crystal; symmetry; method; inverse range of the screening [Å⁻¹]
Ag₂ZnI₄; I4̄2m; a fit to the RPA's screening (on r2SCAN's bands); 1.15
MgIn₂S₄; I4̄2m; a fit to the RPA's screening (on r2SCAN's bands); 1.20